Simulation summary

Formula, Case, Theory, Remark, Result
amorphous In-Ga-Zn oxide (In:Ga:Zn = 1:4:1), "O atom (bonded to 3 Ga; 2.73 Å from the defect) at an O vacancy holding one H (charge +1; as H on metal; the missing O was bonded to 1 In and 2 Ga; nearest metals Ga at 1.7 Å, Ga at 1.9 Å, In at 2.2 Å, Ga at 3.4 Å and In at 3.4 Å)", HSE06 on r2SCAN geometries, such values missed their lab check; a learned potential made the glass, ¹⁷O quadrupolar coupling constant C_Q 6.21 MHz
non-crystalline In-Ga oxide of metal composition In:Ga = 3:1, "O atom (bonded to 3 In and 1 Ga; 2.98 Å from the defect) at an O vacancy holding one H (charge +1; as H on metal; the missing O was bonded to 1 In and 2 Ga; nearest metals Ga at 1.7 Å, In at 2.2 Å, Ga at 2.4 Å, Ga at 2.7 Å and Ga at 3.5 Å)", r2SCAN, such values missed their lab check; a learned potential made the glass, ¹⁷O quadrupolar coupling constant C_Q 3.23 MHz; electric-field-gradient (EFG) asymmetry η 0.25
non-crystalline Ga-Zn oxide of metal composition Ga:Zn = 1:1, "O atom (bonded to 1 Ga and 3 Zn at 1.86 to 2.19 Å), quenched, defect-free, sample ID 2", r2SCAN with semicore states, such values missed their lab check; a learned potential made the glass, ¹⁷O quadrupolar coupling constant C_Q 2.86 MHz
amorphous In-Ga-Zn oxide (In:Ga:Zn = 2:1:2), "O atom (bonded to 1 Ga and 3 Zn; 2.46 Å from the defect) at interstitial H (charge -1; as a hydroxyl; nearest metals Ga at 2.4 Å, Zn at 2.4 Å, Zn at 2.6 Å, Zn at 2.7 Å and Zn at 2.9 Å)", LAK on r2SCAN geometries, "such values missed their lab check; a learned potential made the glass; metals trap two of the electrons, and in HSE06 such forms are almost never as stable as charge +1; includes a lasting rearrangement of the glass", ¹⁷O quadrupolar coupling constant C_Q 1.95 MHz
non-crystalline In-Zn oxide of metal composition In:Zn = 1:5, "O atom (bonded to 1 In and 3 Zn at 1.94 to 2.42 Å), quenched, defect-free, sample ID 1", r2SCAN, such values missed their lab check; a learned potential made the glass, ¹⁷O quadrupolar coupling constant C_Q 3.95 MHz; electric-field-gradient (EFG) asymmetry η 0.55
amorphous Ga₂O₃, "O atom (bonded to 3 Ga; 3.60 Å from the defect) at interstitial H (charge +1; as a hydroxyl; nearest metals Ga at 2.5 Å, Ga at 2.6 Å, Ga at 2.9 Å, Ga at 3.0 Å and Ga at 3.3 Å)", HSE06 on r2SCAN geometries, such values missed their lab check; a learned potential made the glass, ¹⁷O quadrupolar coupling constant C_Q 5.00 MHz
amorphous InGaZnO4 of low density (5.24 g/cm³), "O atom (bonded to 2 Ga and 1 Zn at 1.82 to 1.97 Å), defect-free, quenched sample 2", r2SCAN, such values missed their lab check; a learned potential made the glass, ¹⁷O quadrupolar coupling constant C_Q 4.34 MHz; electric-field-gradient (EFG) asymmetry η 0.76
amorphous oxide with a metal composition of In:Ga:Zn = 1:1:4, "O atom (bonded to 1 In and 3 Zn; 3.47 Å from the defect) at an O vacancy holding one H (charge -1; as H on metal; the missing O was bonded to 1 In and 3 Zn; nearest metals Ga at 1.5 Å, In at 1.8 Å, Zn at 2.5 Å, Zn at 2.6 Å and Zn at 3.3 Å)", r2SCAN, "such values missed their lab check; a learned potential made the glass; metals trap two of the electrons, and in HSE06 such forms are almost never as stable as charge +1", ¹⁷O quadrupolar coupling constant C_Q -1.80 MHz; electric-field-gradient (EFG) asymmetry η 0.41
amorphous In-Ga oxide (In:Ga = 1:1), "O atom (neighbours Ga at 1.86 Å (which has 4 O), Ga at 1.90 Å (4 O), Ga at 1.92 Å (4 O); 2.61 Å from the defect) at an O vacancy (charge 0; the missing O was bonded to 2 In and 1 Ga; nearest metals In at 1.6 Å, In at 1.8 Å, Ga at 2.2 Å, Ga at 3.6 Å and Ga at 3.7 Å)", LAK on r2SCAN geometries, such values missed their lab check; a learned potential made the glass, ¹⁷O quadrupolar coupling constant C_Q 5.19 MHz; electric-field-gradient (EFG) asymmetry η 0.19
amorphous oxide with a metal composition of In:Ga:Zn = 1:1:2, "O atom (bonded to 1 In and 3 Zn at 2.02 to 2.17 Å), quenched, defect-free, sample ID 2", r2SCAN, such values missed their lab check; a learned potential made the glass, ¹⁷O quadrupolar coupling constant C_Q 1.69 MHz; electric-field-gradient (EFG) asymmetry η 0.63
amorphous oxide with a metal composition of In:Ga:Zn = 1:3:2, "O atom (bonded to 2 Ga and 1 Zn; 3.40 Å from the defect) at an O vacancy (charge 0; the missing O was bonded to 3 Ga; nearest metals Ga at 1.4 Å, Ga at 1.7 Å, Ga at 2.1 Å, Ga at 3.5 Å and Ga at 3.5 Å)", HSE06 on r2SCAN geometries, such values missed their lab check; a learned potential made the glass, ¹⁷O quadrupolar coupling constant C_Q 5.70 MHz
amorphous In-Zn oxide (In:Zn = 1:3), "O atom (bonded to 4 Zn at 1.94 to 2.08 Å), defect-free, quenched sample 3", r2SCAN with semicore states, such values missed their lab check; a learned potential made the glass, ¹⁷O quadrupolar coupling constant C_Q 3.34 MHz